Compound & System & Functional & Remark & Result \\
\hline
amorphous sp² network of BN & one Kr atom, site of lowest insertion energy in one supercell, nearest atom of the unperturbed glass 2.76 Å from its center, tightest contact Kr–N 3.01 Å, thermal motion neglected & r2SCAN+rVV10 & the glass is a bond-switching model & highest harmonic vibrational wavenumber of the guest in the rigid glass 130 cm^-1; 2nd highest harmonic normal-mode frequency of the gas species with the glass network fixed 90 cm^-1; 3rd highest guest harmonic frequency in the frozen-host approximation 70 cm^-1 \\
porous OSG (SiCOH) with CH3/Si = 2/3 (Si27C18O45H54 cell) & one CO molecule, site of lowest insertion energy in one supercell, nearest atom of the unperturbed glass 2.81 Å from its center, tightest contact C–H 2.84 Å, thermal motion neglected & r2SCAN+rVV10 & the glass is a bond-switching model & highest harmonic vibrational wavenumber of the guest in the rigid glass 2180 cm^-1; 2nd highest harmonic normal-mode frequency of the gas species with the glass network fixed 130 cm^-1; 3rd highest guest harmonic frequency in the frozen-host approximation 100 cm^-1; 4th highest harmonic normal-mode frequency of the gas species with the glass network fixed 70 cm^-1; 5th highest harmonic normal-mode frequency of the gas species with the glass network fixed 40 cm^-1; 6th highest harmonic normal-mode frequency of the gas species with the glass network fixed 40 cm^-1 \\
borophosphosilicate glass with three B and two P to 14 Si (modelled as Si28B6P4O75) & one Kr atom, at one cell's bottleneck, in a ring of 5 Si, 2 B and 7 O atoms, centred 2.01 Å from the nearest atom of the undisturbed glass, closest contact Kr to O 2.63 Å, at the transition state & r2SCAN+rVV10 & the glass is a bond-switching model; bonds of the glass change; counted from a lower form of the glass & highest harmonic vibrational wavenumber of the guest in the rigid glass 210 cm^-1; 2nd highest harmonic normal-mode frequency of the gas species with the glass network fixed 150 cm^-1 \\
normal-density SiO2 continuous random network generated by bond switching & one He atom, site of lowest insertion energy in one supercell, nearest atom of the unperturbed glass 3.05 Å from its center, tightest contact He–O 3.06 Å, thermal motion neglected & r2SCAN+rVV10 & the glass is a bond-switching model & highest harmonic vibrational wavenumber of the guest in the rigid glass 90 cm^-1; 2nd highest harmonic normal-mode frequency of the gas species with the glass network fixed 60 cm^-1 \\
a-SiC:H with 42 at.% H (modeled as Si40C44H60) & one H2 molecule, at the transition state in the bottleneck of one cell, centered 1.23 Å from the nearest atom of the unperturbed glass, shortest contact H···H 1.76 Å & r2SCAN+rVV10 & the glass is a bond-switching model & highest harmonic vibrational wavenumber of the guest in the rigid glass 4370 cm^-1; 2nd highest harmonic normal-mode frequency of the gas species with the glass network fixed 600 cm^-1; 3rd highest guest harmonic frequency in the frozen-host approximation 430 cm^-1; 4th highest harmonic normal-mode frequency of the gas species with the glass network fixed 410 cm^-1; 5th highest harmonic normal-mode frequency of the gas species with the glass network fixed 250 cm^-1 \\
hydrogen-containing amorphous carbon (36 at.% H, cell formula C96H54) & one Kr atom, transition state at the bottleneck of one cell, ring of 24 C atoms, centered 1.75 Å from the nearest atom of the unperturbed glass, shortest contact Kr–H 2.17 Å & r2SCAN+rVV10 & the glass is a bond-switching model & highest harmonic vibrational wavenumber of the guest in the rigid glass 220 cm^-1; 2nd highest harmonic normal-mode frequency of the gas species with the glass network fixed 80 cm^-1 \\
Si2N2O glass & one H2O molecule, transition state, bottleneck of one cell, ring atoms: 7 Si, 5 N and 2 O, center to nearest atom of unperturbed glass: 1.79 Å, shortest contact: 1.42 Å for H–O & r2SCAN+rVV10 & a learned potential made the glass; for the intact gas, which may also react with the glass & highest harmonic vibrational wavenumber of the guest in the rigid glass 3510 cm^-1; 2nd highest harmonic normal-mode frequency of the gas species with the glass network fixed 2590 cm^-1; 3rd highest guest harmonic frequency in the frozen-host approximation 1620 cm^-1; 4th highest harmonic normal-mode frequency of the gas species with the glass network fixed 1220 cm^-1; 5th highest harmonic normal-mode frequency of the gas species with the glass network fixed 970 cm^-1; 6th highest harmonic normal-mode frequency of the gas species with the glass network fixed 670 cm^-1 \\
Si4O5N2 glass & one CO2 molecule, site of lowest insertion energy in one supercell, nearest atom of the unperturbed glass 2.7 Å from its center, tightest contact C–O 2.74 Å, thermal motion neglected & r2SCAN+rVV10 & a learned potential made the glass; for the intact gas, which may also react with the glass & 7th highest harmonic normal-mode frequency of the gas species with the glass network fixed 110 cm^-1; 8th highest harmonic normal-mode frequency of the gas species with the glass network fixed 100 cm^-1; 9th highest harmonic normal-mode frequency of the gas species with the glass network fixed 70 cm^-1 \\
Al2SiO5 glass & one He atom, transition state, bottleneck of one cell, ring atoms: 3 Al, 3 Si and 6 O, center to nearest atom of unperturbed glass: 1.84 Å, shortest contact: 2.15 Å for He–O & r2SCAN+rVV10 & a learned potential made the glass & highest harmonic vibrational wavenumber of the guest in the rigid glass 680 cm^-1; 2nd highest harmonic normal-mode frequency of the gas species with the glass network fixed 370 cm^-1 \\
methyl-terminated OSG (SiCOH) with Me/Si ≈ 0.33 (Si30C10O55H30 cell) & one NH3 molecule, TS geometry at one supercell's bottleneck, centred 1.92 Å from the nearest atom of the empty host, with a closest N–H contact of 2.20 Å & r2SCAN+rVV10 & the glass is a bond-switching model & 7th highest harmonic normal-mode frequency of the gas species with the glass network fixed 300 cm^-1; 8th highest harmonic normal-mode frequency of the gas species with the glass network fixed 240 cm^-1; 9th highest harmonic normal-mode frequency of the gas species with the glass network fixed 190 cm^-1; 10th highest harmonic normal-mode frequency of the gas species with the glass network fixed 160 cm^-1; 11th highest harmonic normal-mode frequency of the gas species with the glass network fixed 100 cm^-1 \\
SiN:H (amorphous, H content 20 at.%, model Si44N62H26) & one CO molecule, TS, bottleneck of a single cell, ring of 6 Si + 6 N, center 0.84 Å from nearest unperturbed host atom, min. contact C–H 1.89 Å & r2SCAN+rVV10 & the glass is a bond-switching model; for the intact gas, which may also react with the glass & highest harmonic vibrational wavenumber of the guest in the rigid glass 1930 cm^-1; 2nd highest harmonic normal-mode frequency of the gas species with the glass network fixed 430 cm^-1; 3rd highest guest harmonic frequency in the frozen-host approximation 360 cm^-1; 4th highest harmonic normal-mode frequency of the gas species with the glass network fixed 310 cm^-1; 5th highest harmonic normal-mode frequency of the gas species with the glass network fixed 270 cm^-1 \\
amorphous SiBCN network in which 8% of the atoms are hydrogen (simulation cell Si28B24N54C8H10) & one CO molecule, site of lowest insertion energy in one supercell, nearest atom of the unperturbed glass 2.71 Å from its center, tightest contact C–H 2.39 Å, thermal motion neglected & r2SCAN+rVV10 & the glass is a bond-switching model; for the intact gas, which may also react with the glass & highest harmonic vibrational wavenumber of the guest in the rigid glass 2130 cm^-1; 2nd highest harmonic normal-mode frequency of the gas species with the glass network fixed 220 cm^-1; 3rd highest guest harmonic frequency in the frozen-host approximation 160 cm^-1; 4th highest harmonic normal-mode frequency of the gas species with the glass network fixed 130 cm^-1; 5th highest harmonic normal-mode frequency of the gas species with the glass network fixed 100 cm^-1; 6th highest harmonic normal-mode frequency of the gas species with the glass network fixed 80 cm^-1 \\
phosphorus-doped oxide (PSG) with 1 P per 8 Si (Si32P4O74 cell) & one Ne atom, single-cell bottleneck in a ring containing 6 silicon and 6 oxygen atoms, center-to-nearest-atom distance 2.25 Å in the pristine glass, closest approach 2.46 Å between Ne and O, evaluated at the transition state & r2SCAN+rVV10 & the glass is a bond-switching model; the top is approximate, as no saddle converged & highest harmonic vibrational wavenumber of the guest in the rigid glass 260 cm^-1; 2nd highest harmonic normal-mode frequency of the gas species with the glass network fixed 240 cm^-1 \\
Nb2O5 glass & one Ne atom, site of lowest insertion energy in one supercell, nearest atom of the unperturbed glass 2.89 Å from its center, tightest contact Ne–O 2.91 Å, thermal motion neglected & r2SCAN+rVV10 & a learned potential made the glass & highest harmonic vibrational wavenumber of the guest in the rigid glass 90 cm^-1; 2nd highest harmonic normal-mode frequency of the gas species with the glass network fixed 60 cm^-1; 3rd highest guest harmonic frequency in the frozen-host approximation 30 cm^-1 \\
hydrogenated a-SiCN containing 39 atom % H (Si36N22C28H54 supercell) & one Kr atom, site of lowest insertion energy in one supercell, nearest atom of the unperturbed glass 2.37 Å from its center, tightest contact Kr–H 2.42 Å, thermal motion neglected & r2SCAN+rVV10 & the glass is a bond-switching model & highest harmonic vibrational wavenumber of the guest in the rigid glass 90 cm^-1; 2nd highest harmonic normal-mode frequency of the gas species with the glass network fixed 80 cm^-1; 3rd highest guest harmonic frequency in the frozen-host approximation 70 cm^-1 \\